We ran DFT-PBEsol on FeSSe (P2/m, No. 10) (m/n superlattice, m = 1, n = 1) and found that its me* is 1.84 m0.
We ran GLLB-SC on MgS (F-43m, No. 216) and found that its calculated E_gap is 6.4 eV.
When GeSi3 (P-4m2) is calculated with PET-OMat-S (machine-learned potential), the cell volume per atom is 21 A^3/atom.
When N3NbTa2 (R32, No. 155) is calculated with MACE-MPA-0 (machine-learned potential), the shear modulus (VRH average) is 172.1 GPa, the Young's modulus (Voigt–Reuss–Hill average) is 452.6 GPa, the c11 is 675.6 GPa, the c12 is 285.6 GPa, the c13 is 243.5 GPa and the c33 is 770.4 GPa.
We ran DFT-PBEsol on HInO2 (Pmn21, No. 31) (remark: doubtful) and found that its reciprocal of the direction-averaged inverse hole effective mass is 1.649 m0.
When GaN4ScY2 (R-3m, No. 166) (in the Y2ScInN4 lattice) is calculated with DFT-PBE, the calculated minimum direct band gap is 1.483 eV.
As measured, unstrained AlSb (F-43m) has a smallest direct gap of 2.15 eV. We ran GW (G0W0 from PBE) on B3 AlSb (-3% uniaxial strain parallel to [110]) and found that its calculated minimum direct band gap is 2.207 eV.
We ran DFT-HSE06 on C2GeSi (P-6m2, No. 187) (under uniaxial strain of -3% in the [1-100] direction, other dimensions fixed) and found that its calculated E_gap is 2.3 eV.